Relaxed structures from a DFT study of these cases:
- O on C's site with added H near the interface of SiO2 on 4H-SiC(11-20)
- O on C's site near the interface of SiO2 on 4H-SiC(11-20)

They can include metastable forms and reference structures, such as a clean host or a free molecule. Learned potentials proposed many of the starting structures, and made any amorphous part.

A periodic cell (C79H5O58Si106, charge -1), relaxed in r2SCAN:
248
Lattice="10.6618 0 0 0 10.0772 0 0.455 0.5969 26.1351" pbc="T T T"
C 8.113 2.128 0.51
Si 2.82 0.17 0.612
C 2.834 2.091 0.578
C 4.568 7.092 0.638
C 6.433 9.536 0.624
Si 8.134 0.228 0.713
Si 4.584 5.199 0.697
C 10.068 7.236 0.733
Si 6.361 7.639 0.655
C 1.102 9.527 0.745
Si 1.032 2.65 0.768
Si 6.341 2.743 0.757
C 0.95 4.546 0.765
C 6.353 4.614 0.798
Si 9.938 5.367 0.771
Si 1.192 7.684 0.879
Si 9.038 2.747 2.129
Si 0.147 0.189 2.218
Si 5.468 0.167 2.162
C 5.478 2.056 2.242
Si 3.714 2.686 2.177
C 3.704 4.57 2.219
C 7.291 7.125 2.207
Si 3.74 7.729 2.238
Si 9.068 7.788 2.227
C 3.694 9.633 2.18
C 9.036 9.676 2.218
C 0.136 2.073 2.257
C 9.046 4.638 2.251
Si 1.931 5.179 2.277
Si 7.267 5.242 2.295
C 2.004 7.05 2.358
Si 2.824 0.187 3.739
C 2.815 2.079 3.727
C 8.154 2.108 3.706
C 6.381 9.636 3.712
Si 8.152 0.215 3.751
Si 1.034 2.7 3.79
Si 6.372 2.703 3.771
C 1.04 4.582 3.804
C 6.372 4.592 3.795
Si 4.6 5.219 3.768
Si 9.933 5.232 3.794
C 4.636 7.119 3.757
C 9.941 7.134 3.768
Si 1.062 7.739 3.817
Si 6.403 7.752 3.754
C 1.052 9.628 3.751
Si 0.162 0.19 5.303
Si 5.492 0.19 5.275
C 0.155 2.081 5.316
C 5.489 2.082 5.296
Si 3.71 2.706 5.287
Si 9.043 2.715 5.284
C 3.713 4.596 5.297
C 9.044 4.602 5.313
Si 1.939 5.224 5.332
Si 7.268 5.229 5.324
C 1.951 7.12 5.337
C 7.282 7.126 5.289
Si 3.728 7.747 5.3
Si 9.053 7.755 5.306
C 3.716 9.635 5.274
C 9.043 9.646 5.283
Si 2.831 0.196 6.827
Si 8.161 0.198 6.829
C 2.826 2.089 6.821
C 8.155 2.091 6.821
Si 6.375 2.712 6.842
C 6.381 4.6 6.845
Si 4.606 5.226 6.843
C 4.617 7.124 6.826
C 9.948 7.129 6.834
Si 6.392 7.752 6.829
C 1.055 9.639 6.837
C 6.385 9.64 6.809
Si 1.05 2.71 6.861
C 1.052 4.6 6.859
Si 9.939 5.232 6.851
Si 1.062 7.751 6.868
Si 0.17 0.198 8.387
Si 5.496 0.199 8.358
C 0.163 2.091 8.397
C 5.49 2.093 8.368
Si 3.71 2.713 8.384
Si 9.051 2.716 8.376
C 3.719 4.603 8.37
C 9.048 4.604 8.372
Si 1.948 5.231 8.405
Si 7.273 5.233 8.382
C 1.954 7.129 8.398
C 7.291 7.126 8.353
Si 3.728 7.757 8.368
Si 9.066 7.755 8.372
C 3.721 9.643 8.352
C 9.055 9.643 8.357
C 2.829 2.089 9.908
C 8.156 2.095 9.9
Si 6.378 2.715 9.916
C 1.049 4.608 9.932
C 6.382 4.612 9.915
Si 4.601 5.249 9.913
Si 9.944 5.228 9.91
C 4.625 7.139 9.886
C 9.965 7.128 9.903
Si 1.084 7.76 9.948
Si 6.399 7.761 9.881
C 1.062 9.646 9.921
C 6.393 9.638 9.876
Si 2.835 10.289 9.903
Si 8.165 10.279 9.896
Si 1.063 2.715 9.956
C 5.504 2.069 11.418
C 3.68 4.624 11.387
C 9.051 4.605 11.432
C 7.291 7.151 11.414
Si 3.776 7.783 11.429
Si 9.065 7.767 11.421
C 3.721 9.645 11.419
C 9.069 9.65 11.417
Si 5.496 10.289 11.411
C 10.804 2.101 11.505
Si 3.751 2.738 11.506
Si 9.027 2.716 11.454
Si 1.955 5.244 11.469
Si 7.277 5.257 11.451
C 1.999 7.139 11.511
Si 10.839 10.282 11.47
O 4.781 7.318 12.693
C 2.748 2.028 12.917
C 9.949 7.122 12.948
Si 6.369 7.819 12.901
C 6.407 9.681 12.924
Si 8.154 10.278 12.938
C 8.101 2.082 12.97
Si 6.272 2.767 13.003
C 1.093 4.625 13.033
Si 4.579 4.56 13.01
C 6.437 4.655 12.989
Si 9.955 5.236 12.95
Si 1.05 7.763 13.02
C 1.05 9.625 13.017
Si 2.836 10.24 12.999
Si 1.052 2.724 13.065
H 2.933 7.472 14.311
Si 3.622 2.559 14.435
Si 8.976 2.735 14.426
Si 9.021 7.724 14.441
C 9.036 9.572 14.429
C 3.87 9.713 14.38
C 9.025 4.626 14.467
Si 7.273 5.338 14.466
C 7.245 7.2 14.451
Si 10.754 10.211 14.522
Si 5.558 10.296 14.486
C 10.733 2.038 14.605
C 5.437 2.075 14.591
Si 1.991 5.283 14.597
C 1.913 7.165 14.613
C 3.688 4.488 14.674
H 8.534 9.953 15.326
H 2.932 2.038 15.647
Si 3.854 8.65 15.681
O 0.932 4.99 15.807
O 6.393 5.103 15.838
O 9.746 6.944 15.762
O 6.292 9.531 15.796
O 5.566 2.734 15.906
Si 10.002 5.302 15.889
O 0.583 9.437 15.891
O 8.449 2.344 15.958
O 0.337 2.409 16.03
Si 4.991 4.292 16.006
Si 6.469 7.889 15.979
O 4.883 7.46 16.053
Si 1.381 8.065 16.225
O 2.78 8.703 16.835
Si 9.672 2.81 16.94
O 9.572 4.437 17.211
O 7.194 7.554 17.399
O 4.35 4.607 17.451
O 0.978 7.214 17.564
O 9.662 2.092 18.364
Si 7.093 8.112 18.926
Si 4.467 4.269 19.01
O 5.6 8.753 19.005
Si 1.397 7.633 19.08
O 8.383 9.083 19.123
O 3.968 2.775 19.306
O 2.979 7.932 19.294
O 6.02 4.376 19.433
O 0.435 8.895 19.414
O 3.65 10.359 19.542
Si 4.185 8.877 19.787
Si 9.291 2.168 19.927
O 3.579 5.297 19.867
O 7.732 2.502 20.133
O 1.169 6.395 20.109
Si 9.682 9.287 20.085
Si 3.268 1.664 20.218
O 7.22 7.075 20.157
O 1.676 1.919 20.268
O 9.653 0.74 20.558
Si 6.82 3.709 20.669
O 10.173 3.235 20.76
Si 2.377 5.639 20.892
Si 0.975 2.899 21.347
O 7.71 4.854 21.36
O 9.618 8.43 21.436
O 4.462 8.582 21.355
O 1.787 4.281 21.509
Si 7.161 6.345 21.601
O 3.716 1.676 21.771
O 5.767 3.218 21.766
O 5.632 6.357 22.141
O 2.995 6.521 22.108
Si 4.367 7.338 22.385
Si 4.963 2.16 22.658
O 0.985 2.211 22.826
O 8.074 6.974 22.78
Si 8.936 8.335 22.879
O 5.882 0.896 22.995
O 7.941 9.553 23.195
Si 7.169 0.673 23.944
O 8.061 2.031 23.917
O 4.421 7.913 23.89
O 4.493 2.863 24.021
O 10.046 3.757 24.038
O 10.119 8.269 23.985
Si 0.855 3.101 24.173
O 2.214 4.001 24.338
O 7.606 4.57 24.425
Si 8.645 3.303 24.738
Si 3.636 3.662 25.116
Si 3.977 8.365 25.368
Si 10.314 8.991 25.412
O 6.468 10.508 25.407
O 4.332 5.091 25.507
Si 7.788 5.806 25.493
O 7.472 7.433 25.458
O 0.984 9.963 25.515
O 3.88 10.003 25.465
O 9.164 10.131 25.523
O 0.755 2.45 25.654
H 6.025 2.914 25.723
O 9.399 5.664 25.662
O 2.49 7.753 25.691
H 1.931 5.536 26.028

A periodic cell (C79H5O58Si106, charge -1), relaxed in r2SCAN:
248
Lattice="10.6618 0 0 0 10.0772 0 0.455 0.5969 26.1351" pbc="T T T"
C 8.109 2.124 0.51
Si 2.818 0.165 0.613
C 2.834 2.086 0.574
C 4.565 7.088 0.641
C 6.428 9.532 0.625
Si 8.131 0.224 0.713
Si 4.582 5.195 0.698
C 10.065 7.231 0.733
Si 6.357 7.635 0.655
C 1.1 9.523 0.746
Si 1.03 2.644 0.765
Si 6.338 2.738 0.758
C 0.947 4.541 0.764
C 6.35 4.61 0.799
Si 9.934 5.363 0.77
Si 1.19 7.679 0.878
Si 9.035 2.742 2.128
Si 0.144 0.183 2.217
Si 5.465 0.161 2.165
C 5.476 2.05 2.244
Si 3.712 2.679 2.175
C 3.701 4.564 2.22
C 7.288 7.12 2.207
Si 3.737 7.723 2.24
Si 9.065 7.783 2.227
C 3.692 9.627 2.182
C 9.033 9.671 2.218
C 0.135 2.068 2.256
C 9.043 4.633 2.251
Si 1.928 5.174 2.276
Si 7.265 5.237 2.294
C 2.001 7.044 2.357
Si 2.822 0.179 3.741
C 2.813 2.072 3.726
C 8.153 2.102 3.706
C 6.379 9.629 3.715
Si 8.15 0.208 3.752
Si 1.032 2.693 3.788
Si 6.371 2.696 3.771
C 1.037 4.575 3.802
C 6.369 4.585 3.795
Si 4.598 5.212 3.768
Si 9.93 5.227 3.793
C 4.633 7.112 3.759
C 9.937 7.128 3.768
Si 1.058 7.732 3.815
Si 6.401 7.745 3.756
C 1.05 9.621 3.75
Si 0.16 0.181 5.303
Si 5.491 0.181 5.279
C 0.153 2.073 5.314
C 5.488 2.074 5.299
Si 3.709 2.696 5.283
Si 9.041 2.709 5.283
C 3.711 4.587 5.299
C 9.043 4.595 5.313
Si 1.937 5.217 5.327
Si 7.266 5.223 5.322
C 1.947 7.113 5.333
C 7.278 7.118 5.291
Si 3.725 7.737 5.303
Si 9.049 7.749 5.308
C 3.715 9.626 5.277
C 9.041 9.64 5.282
Si 2.83 0.18 6.83
Si 8.161 0.187 6.83
C 2.824 2.075 6.819
C 8.156 2.083 6.821
Si 6.379 2.702 6.843
C 6.38 4.591 6.846
Si 4.606 5.219 6.842
C 4.614 7.114 6.83
C 9.94 7.124 6.835
Si 6.39 7.744 6.833
C 1.053 9.631 6.836
C 6.384 9.631 6.813
Si 1.046 2.701 6.856
C 1.049 4.59 6.854
Si 9.937 5.23 6.85
Si 1.055 7.742 6.863
C 0.161 2.082 8.395
C 5.492 2.076 8.372
Si 3.715 2.695 8.366
Si 9.047 2.714 8.376
C 3.717 4.586 8.37
C 9.051 4.601 8.373
Si 1.943 5.224 8.392
Si 7.275 5.23 8.383
C 1.948 7.119 8.387
C 7.276 7.124 8.361
Si 3.722 7.74 8.375
Si 9.057 7.75 8.388
C 3.727 9.625 8.357
C 9.052 9.639 8.356
Si 0.167 10.264 8.389
Si 5.5 10.26 8.366
C 2.832 2.061 9.892
C 8.156 2.096 9.905
Si 1.056 2.704 9.944
Si 6.381 2.708 9.918
C 1.057 4.593 9.921
C 6.388 4.588 9.907
Si 4.617 5.218 9.908
Si 9.944 5.252 9.91
C 4.612 7.111 9.901
C 9.949 7.139 9.91
Si 1.052 7.747 9.929
Si 6.383 7.75 9.899
C 1.074 9.636 9.915
C 6.393 9.642 9.898
Si 2.85 10.235 9.917
Si 8.179 10.282 9.9
Si 3.712 2.695 11.421
C 3.723 4.575 11.434
C 9.061 4.606 11.431
Si 7.279 5.244 11.438
C 7.282 7.1 11.371
Si 3.729 7.697 11.444
C 9.101 9.695 11.394
Si 5.497 10.28 11.446
C 5.491 2.103 11.46
C 10.826 2.104 11.503
Si 9.049 2.72 11.452
Si 1.954 5.22 11.457
C 1.959 7.116 11.46
Si 9.03 7.816 11.502
C 3.743 9.584 11.459
Si 10.855 10.286 11.459
O 4.449 6.889 12.751
C 2.791 2.045 12.894
Si 9.98 5.249 12.943
C 10.003 7.112 12.94
Si 7.008 8.02 12.949
C 8.146 2.112 12.979
Si 6.391 2.759 13.013
C 1.108 4.61 13.015
C 6.386 4.669 13
Si 4.592 5.223 12.966
Si 1.069 7.759 12.994
C 1.073 9.634 13.008
C 6.4 9.758 12.951
Si 2.859 10.23 13.02
Si 8.193 10.226 12.959
Si 1.075 2.727 13.053
H 2.944 7.471 14.309
Si 3.629 2.614 14.408
Si 9.028 2.759 14.434
Si 9.062 7.795 14.387
C 3.846 9.738 14.441
C 5.427 2.12 14.528
C 3.767 4.557 14.549
C 9.065 4.653 14.474
Si 7.304 5.346 14.5
C 9.087 9.646 14.483
Si 10.804 10.226 14.537
Si 5.536 10.311 14.494
C 10.784 2.051 14.606
Si 2.014 5.284 14.55
C 1.918 7.156 14.589
C 7.335 7.178 14.569
H 8.641 10.028 15.404
H 2.915 2.207 15.631
O 9.95 6.999 15.725
Si 3.789 8.573 15.661
O 1.005 4.96 15.789
O 6.327 9.579 15.782
O 5.507 2.743 15.869
O 6.431 5.065 15.863
Si 10.081 5.341 15.881
O 0.638 9.447 15.896
O 0.382 2.422 16.031
O 8.492 2.386 15.965
Si 4.995 4.323 15.971
O 4.917 7.476 16.025
Si 6.494 7.942 15.989
Si 1.28 7.982 16.215
O 2.735 8.548 16.828
Si 9.723 2.847 16.943
O 9.642 4.476 17.203
O 4.314 4.616 17.405
O 7.195 7.606 17.422
O 0.924 7.178 17.611
O 9.709 2.13 18.366
Si 7.078 8.157 18.943
Si 4.432 4.289 18.973
O 5.575 8.773 19.019
Si 1.367 7.647 19.1
O 8.354 9.145 19.148
O 3.948 2.791 19.275
O 2.948 7.951 19.322
O 5.983 4.406 19.408
O 0.412 8.923 19.414
O 3.626 10.377 19.539
O 3.531 5.309 19.827
Si 4.159 8.896 19.798
Si 9.294 2.207 19.919
O 7.73 2.546 20.072
Si 9.668 9.328 20.093
Si 3.253 1.689 20.203
O 1.139 6.427 20.154
O 7.223 7.112 20.163
O 1.662 1.947 20.261
O 9.646 0.783 20.566
Si 6.804 3.734 20.629
O 10.163 3.269 20.771
Si 2.363 5.655 20.893
Si 0.966 2.92 21.349
O 7.696 4.871 21.328
O 9.607 8.468 21.442
O 4.445 8.605 21.367
O 1.786 4.295 21.519
Si 7.161 6.362 21.593
O 5.775 3.217 21.738
O 3.711 1.705 21.755
O 5.634 6.376 22.135
O 3.007 6.519 22.106
Si 4.367 7.352 22.385
Si 4.962 2.177 22.641
O 0.981 2.216 22.822
O 8.085 6.97 22.775
Si 8.928 8.342 22.882
O 5.87 0.907 22.993
O 7.919 9.545 23.209
Si 7.153 0.676 23.945
O 8.055 2.028 23.917
O 4.423 7.912 23.895
O 4.498 2.885 24.005
O 10.041 3.755 24.041
O 10.114 8.271 23.985
Si 0.85 3.099 24.173
O 2.209 4 24.341
O 7.601 4.567 24.425
Si 8.64 3.299 24.738
Si 3.635 3.663 25.11
Si 3.975 8.361 25.37
Si 10.312 8.989 25.413
O 6.46 10.513 25.411
O 4.327 5.091 25.509
Si 7.784 5.803 25.492
O 7.466 7.429 25.457
O 0.983 9.959 25.516
O 3.878 9.999 25.467
O 9.163 10.129 25.525
O 0.752 2.445 25.653
H 6.019 2.912 25.724
O 9.395 5.661 25.662
O 2.487 7.749 25.691
H 1.928 5.532 26.027

A periodic cell (C79H5O58Si106, charge -1), relaxed in r2SCAN:
248
Lattice="10.6618 0 0 0 10.0772 0 0.455 0.5969 26.1351" pbc="T T T"
C 8.107 2.122 0.507
Si 2.818 0.165 0.606
C 2.834 2.087 0.57
C 4.566 7.088 0.641
C 6.428 9.532 0.626
Si 8.13 0.223 0.711
Si 4.581 5.197 0.699
C 10.066 7.231 0.727
Si 6.357 7.635 0.654
C 1.1 9.522 0.738
Si 1.03 2.644 0.76
Si 6.337 2.738 0.755
C 0.947 4.541 0.76
C 6.349 4.609 0.796
Si 9.934 5.362 0.765
Si 1.191 7.678 0.871
Si 9.035 2.741 2.122
Si 0.144 0.183 2.209
Si 5.465 0.16 2.162
C 5.475 2.049 2.242
Si 3.711 2.679 2.172
C 3.701 4.563 2.22
C 9.043 4.631 2.246
C 7.289 7.119 2.204
Si 3.736 7.723 2.236
Si 9.065 7.782 2.22
C 3.692 9.627 2.176
C 9.033 9.669 2.214
C 0.135 2.067 2.251
Si 1.928 5.174 2.272
Si 7.265 5.236 2.29
C 2.001 7.043 2.351
Si 2.821 0.179 3.733
Si 8.149 0.207 3.746
C 2.813 2.072 3.723
C 8.152 2.1 3.7
C 1.049 9.621 3.739
C 6.378 9.627 3.711
Si 1.032 2.693 3.783
Si 6.37 2.694 3.768
C 1.038 4.575 3.8
C 6.369 4.584 3.792
Si 4.598 5.211 3.766
Si 9.931 5.225 3.788
C 4.633 7.111 3.756
C 9.937 7.126 3.759
Si 1.058 7.731 3.809
Si 6.4 7.744 3.751
Si 0.16 0.179 5.29
Si 5.489 0.179 5.271
C 0.154 2.072 5.309
C 5.487 2.072 5.296
Si 3.709 2.696 5.281
Si 9.042 2.705 5.276
C 3.712 4.586 5.299
C 9.043 4.592 5.308
Si 1.938 5.219 5.327
Si 7.268 5.221 5.318
C 1.946 7.113 5.326
C 7.277 7.116 5.286
Si 3.721 7.737 5.296
Si 9.05 7.747 5.295
C 3.714 9.627 5.268
C 9.04 9.637 5.274
Si 2.826 0.181 6.82
Si 8.161 0.182 6.822
C 2.825 2.077 6.819
C 8.155 2.076 6.813
Si 6.38 2.699 6.838
C 6.381 4.588 6.844
Si 4.606 5.221 6.841
Si 9.941 5.223 6.843
C 4.607 7.114 6.825
C 9.943 7.118 6.817
Si 6.382 7.741 6.824
C 1.05 9.63 6.817
C 6.384 9.628 6.804
Si 1.048 2.705 6.853
C 1.054 4.592 6.857
Si 1.058 7.741 6.863
C 7.277 7.116 8.347
C 3.727 9.628 8.342
Si 0.176 0.197 8.363
C 0.161 2.088 8.386
C 5.495 2.077 8.373
Si 3.718 2.702 8.366
Si 9.048 2.701 8.363
C 3.723 4.592 8.376
C 9.053 4.58 8.364
Si 1.944 5.24 8.402
Si 7.283 5.221 8.375
C 1.934 7.13 8.398
Si 3.705 7.742 8.366
Si 9.056 7.736 8.351
C 9.056 9.631 8.351
Si 5.497 10.257 8.351
C 9.93 7.081 9.85
C 2.843 2.08 9.899
C 8.162 2.081 9.898
Si 6.39 2.699 9.919
C 1.073 4.587 9.938
C 6.401 4.588 9.914
Si 4.628 5.218 9.909
Si 9.952 5.21 9.899
C 4.629 7.111 9.888
Si 6.402 7.747 9.883
C 6.387 9.632 9.878
C 1.084 9.682 9.869
Si 2.846 10.257 9.888
Si 8.161 10.268 9.892
Si 1.054 2.697 9.951
Si 1.014 7.8 9.992
Si 3.723 2.684 11.439
Si 9.06 2.69 11.446
C 9.075 4.577 11.437
Si 7.31 5.235 11.437
C 7.3 7.126 11.406
Si 3.752 7.739 11.399
Si 9.133 7.777 11.398
C 3.739 9.602 11.424
C 9.036 9.66 11.411
Si 10.841 10.215 11.45
Si 5.504 10.255 11.43
C 5.503 2.075 11.466
C 10.823 2.088 11.502
C 3.758 4.589 11.46
Si 1.978 5.208 11.488
C 2.063 7.068 11.468
Si 0.748 7.979 12.401
O 4.796 6.985 12.732
C 2.799 2.03 12.906
Si 6.457 7.764 12.925
C 6.388 9.621 12.945
C 8.136 2.051 12.984
Si 6.388 2.709 13.021
C 6.422 4.617 12.999
Si 4.649 5.166 12.994
Si 9.995 5.213 12.96
C 9.913 7.064 12.966
C 1.082 9.676 13.035
Si 2.873 10.195 13.037
Si 8.157 10.224 12.952
Si 1.077 2.713 13.067
C 1.139 4.639 13.065
H 1.86 7.702 14.06
Si 3.64 2.59 14.417
Si 9.028 2.699 14.448
C 9.071 9.539 14.439
C 3.854 9.609 14.394
C 5.429 2.067 14.531
C 9.073 4.581 14.473
Si 7.334 5.297 14.498
C 7.288 7.158 14.47
Si 9.069 7.686 14.474
Si 5.492 10.231 14.524
C 10.777 2.002 14.611
C 3.806 4.542 14.564
Si 2.065 5.342 14.645
Si 10.8 10.172 14.552
C 2.175 7.167 14.956
H 8.564 9.909 15.337
Si 3.628 8.239 15.459
H 2.928 2.208 15.65
O 0.992 4.945 15.819
O 9.751 6.892 15.797
O 6.334 9.522 15.779
O 5.539 2.708 15.861
O 6.487 5.022 15.872
Si 10.061 5.27 15.903
O 4.921 7.339 15.927
O 0.603 9.432 15.946
O 8.492 2.308 15.973
O 0.38 2.381 16.032
Si 5.039 4.294 15.98
Si 6.446 7.89 15.975
Si 1.448 8.118 16.404
O 2.905 8.711 16.872
Si 9.722 2.772 16.954
O 9.625 4.397 17.218
O 4.341 4.593 17.401
O 7.168 7.552 17.401
O 0.939 7.287 17.709
O 9.723 2.049 18.375
Si 7.093 8.122 18.922
Si 4.417 4.309 18.98
O 5.601 8.754 19.026
O 8.384 9.099 19.105
Si 1.369 7.713 19.21
O 3.933 2.817 19.302
O 5.959 4.45 19.436
O 2.951 7.985 19.397
O 0.438 9.003 19.518
O 3.696 10.401 19.57
O 3.489 5.338 19.794
Si 4.198 8.91 19.814
Si 9.274 2.196 19.916
O 7.718 2.58 20.009
Si 9.639 9.336 20.117
Si 3.258 1.696 20.221
O 1.122 6.473 20.233
O 7.245 7.095 20.16
O 1.66 1.921 20.266
O 9.546 0.78 20.614
Si 6.801 3.746 20.622
O 10.162 3.256 20.752
Si 2.358 5.664 20.908
Si 0.963 2.91 21.34
O 7.711 4.86 21.334
O 9.56 8.451 21.446
O 4.489 8.605 21.383
O 1.784 4.287 21.503
Si 7.174 6.351 21.593
O 5.792 3.2 21.734
O 3.694 1.733 21.779
O 5.645 6.356 22.13
O 3.031 6.505 22.12
Si 4.391 7.344 22.389
Si 4.963 2.183 22.648
O 0.97 2.216 22.816
O 8.077 6.952 22.796
Si 8.909 8.331 22.897
O 5.857 0.904 23.002
O 7.897 9.53 23.226
Si 7.142 0.673 23.949
O 8.05 2.022 23.915
O 4.444 7.901 23.901
O 4.516 2.906 24.009
O 10.037 3.752 24.039
O 10.11 8.271 23.983
Si 0.847 3.097 24.167
O 2.209 3.994 24.333
O 7.597 4.562 24.425
Si 8.636 3.294 24.734
Si 3.635 3.668 25.109
Si 3.979 8.358 25.368
Si 10.311 8.989 25.408
O 6.454 10.518 25.418
O 4.319 5.098 25.512
Si 7.782 5.801 25.488
O 7.466 7.428 25.457
O 0.984 9.957 25.507
O 3.878 9.996 25.46
O 9.163 10.13 25.523
O 0.752 2.444 25.648
H 6.017 2.912 25.724
O 9.393 5.66 25.658
O 2.489 7.748 25.684
H 1.929 5.533 26.025

A periodic cell (C79H5O58Si106, net moment 1 μB), relaxed in r2SCAN:
248
Lattice="10.6618 0 0 0 10.0772 0 0.455 0.5969 26.1351" pbc="T T T"
C 8.112 2.128 0.511
Si 2.82 0.169 0.608
C 2.835 2.09 0.578
C 4.567 7.091 0.639
C 6.432 9.535 0.623
Si 8.134 0.228 0.71
Si 4.584 5.199 0.696
C 10.067 7.235 0.734
Si 6.36 7.639 0.653
C 1.101 9.526 0.744
Si 1.033 2.649 0.766
Si 6.341 2.742 0.755
C 0.95 4.546 0.767
C 6.352 4.614 0.8
Si 9.938 5.367 0.769
Si 1.192 7.683 0.876
Si 9.037 2.747 2.125
Si 0.146 0.189 2.213
Si 5.467 0.167 2.159
C 5.478 2.056 2.245
Si 3.714 2.685 2.173
C 3.704 4.569 2.223
C 7.29 7.125 2.208
Si 3.739 7.729 2.234
Si 9.067 7.788 2.224
C 3.694 9.633 2.18
C 9.035 9.676 2.219
C 0.136 2.073 2.259
C 9.045 4.638 2.253
Si 1.931 5.18 2.275
Si 7.267 5.242 2.292
C 2.004 7.05 2.359
Si 2.824 0.187 3.733
Si 8.151 0.215 3.747
C 2.815 2.079 3.728
C 8.154 2.108 3.708
C 6.38 9.636 3.714
Si 1.034 2.7 3.786
Si 6.372 2.703 3.769
C 1.039 4.582 3.807
C 6.371 4.592 3.798
Si 4.6 5.219 3.766
Si 9.933 5.232 3.791
C 4.635 7.119 3.758
C 9.94 7.134 3.77
Si 1.06 7.739 3.813
Si 6.402 7.752 3.751
C 1.051 9.628 3.751
Si 0.161 0.19 5.297
Si 5.491 0.19 5.27
C 0.153 2.081 5.318
C 5.488 2.083 5.301
Si 3.71 2.706 5.279
Si 9.042 2.716 5.279
C 3.713 4.596 5.304
C 9.044 4.602 5.317
Si 1.939 5.225 5.328
Si 7.267 5.231 5.32
C 1.95 7.121 5.338
C 7.281 7.127 5.293
Si 3.727 7.746 5.294
Si 9.052 7.756 5.302
C 3.716 9.635 5.273
C 9.042 9.647 5.285
Si 2.83 0.193 6.818
Si 8.16 0.198 6.824
C 2.824 2.088 6.821
C 8.154 2.092 6.824
Si 6.377 2.713 6.84
Si 4.606 5.231 6.843
Si 9.938 5.234 6.848
C 4.617 7.125 6.826
C 9.947 7.13 6.837
Si 6.392 7.754 6.825
C 1.053 9.64 6.837
C 6.384 9.641 6.812
Si 1.046 2.71 6.854
C 1.05 4.599 6.863
C 6.38 4.602 6.852
Si 1.06 7.752 6.862
C 3.722 9.64 8.35
Si 0.167 0.196 8.381
Si 5.495 0.199 8.353
C 0.158 2.091 8.398
C 5.489 2.094 8.377
Si 3.71 2.715 8.365
Si 9.045 2.717 8.371
C 3.717 4.604 8.383
C 9.049 4.606 8.38
Si 1.943 5.232 8.399
Si 7.274 5.237 8.382
C 1.954 7.128 8.397
C 7.289 7.132 8.36
Si 3.728 7.752 8.359
Si 9.066 7.757 8.37
C 9.053 9.645 8.36
C 2.816 2.085 9.887
C 8.153 2.096 9.909
Si 1.048 2.718 9.945
Si 6.376 2.723 9.919
C 1.055 4.609 9.942
C 6.384 4.612 9.921
Si 4.607 5.233 9.926
Si 9.943 5.235 9.913
C 4.623 7.13 9.887
C 9.97 7.13 9.906
Si 1.088 7.756 9.942
Si 6.399 7.763 9.884
C 1.062 9.643 9.919
C 6.389 9.651 9.886
Si 2.831 10.28 9.886
Si 8.168 10.279 9.895
Si 3.698 2.698 11.431
Si 9.039 2.721 11.448
C 3.712 4.571 11.446
C 9.045 4.608 11.443
C 7.304 7.149 11.417
Si 3.775 7.808 11.403
Si 9.079 7.766 11.422
C 3.72 9.663 11.408
C 9.074 9.651 11.419
Si 5.494 10.302 11.416
C 5.482 2.108 11.459
C 10.809 2.099 11.506
Si 1.965 5.233 11.485
Si 7.265 5.254 11.454
C 2.014 7.133 11.51
Si 10.844 10.278 11.466
O 4.815 7.384 12.66
C 2.77 2.043 12.911
Si 6.41 7.85 12.893
C 6.423 9.701 12.918
Si 8.171 10.277 12.94
C 8.126 2.09 12.977
Si 6.361 2.75 13.009
C 1.091 4.622 13.038
C 6.367 4.635 13.005
Si 9.957 5.24 12.958
C 9.961 7.125 12.954
Si 1.068 7.758 13.027
C 1.058 9.626 13.015
Si 2.839 10.241 12.99
Si 1.055 2.727 13.064
Si 4.519 5.023 13.081
H 2.955 7.45 14.315
Si 8.998 2.743 14.443
C 7.248 7.202 14.447
Si 9.03 7.723 14.448
C 9.043 9.574 14.431
C 3.871 9.727 14.371
C 5.426 2.099 14.538
Si 3.59 2.507 14.479
C 9.016 4.631 14.47
Si 7.257 5.335 14.482
Si 10.764 10.206 14.526
Si 5.558 10.301 14.465
C 10.749 2.035 14.608
Si 1.992 5.266 14.602
C 1.933 7.155 14.624
C 3.685 4.404 14.667
H 8.545 9.957 15.33
H 2.903 1.97 15.67
Si 3.851 8.657 15.671
O 0.925 4.985 15.804
O 6.372 5.099 15.844
O 9.743 6.944 15.768
O 6.293 9.553 15.775
O 5.58 2.712 15.869
Si 9.998 5.305 15.902
O 0.59 9.428 15.887
O 8.464 2.34 15.961
O 0.349 2.409 16.03
Si 4.985 4.26 16.013
O 4.888 7.472 16.026
Si 6.472 7.909 15.978
Si 1.394 8.063 16.24
O 2.79 8.723 16.833
Si 9.685 2.804 16.957
O 9.572 4.432 17.213
O 4.334 4.569 17.447
O 7.194 7.573 17.39
O 0.993 7.206 17.565
O 9.678 2.082 18.371
Si 7.088 8.115 18.932
Si 4.457 4.253 19.017
O 5.592 8.75 18.995
Si 1.395 7.627 19.092
O 8.379 9.084 19.123
O 3.964 2.759 19.308
O 2.978 7.925 19.288
O 6.013 4.369 19.423
O 0.427 8.888 19.405
O 3.639 10.35 19.544
Si 4.181 8.872 19.79
Si 9.291 2.162 19.937
O 3.565 5.288 19.858
O 7.731 2.501 20.114
O 1.163 6.388 20.114
Si 9.679 9.282 20.089
Si 3.261 1.653 20.227
O 7.215 7.07 20.151
O 1.67 1.913 20.272
O 9.649 0.734 20.563
Si 6.817 3.704 20.661
O 10.17 3.231 20.766
Si 2.373 5.631 20.897
Si 0.972 2.892 21.354
O 7.707 4.849 21.35
O 9.617 8.42 21.434
O 4.464 8.574 21.354
O 1.784 4.274 21.514
Si 7.158 6.339 21.599
O 3.712 1.668 21.777
O 5.763 3.207 21.754
O 5.629 6.348 22.137
O 2.995 6.515 22.105
Si 4.368 7.331 22.386
Si 4.962 2.155 22.658
O 0.983 2.203 22.831
O 8.069 6.969 22.777
Si 8.934 8.329 22.88
O 5.881 0.891 22.995
O 7.943 9.55 23.195
Si 7.168 0.669 23.943
O 8.059 2.029 23.918
O 4.422 7.906 23.89
O 4.498 2.866 24.02
O 10.045 3.756 24.039
O 10.117 8.262 23.985
Si 0.853 3.096 24.175
O 2.212 3.997 24.341
O 7.603 4.568 24.426
Si 8.644 3.301 24.735
Si 3.637 3.661 25.112
Si 3.977 8.363 25.365
Si 10.313 8.989 25.408
O 6.468 10.505 25.407
O 4.33 5.091 25.51
Si 7.787 5.805 25.491
O 7.472 7.432 25.459
O 0.984 9.96 25.515
O 3.881 10.001 25.464
O 9.165 10.13 25.523
O 0.752 2.448 25.658
H 6.022 2.909 25.725
O 9.398 5.661 25.664
O 2.49 7.75 25.693
H 1.931 5.535 26.029
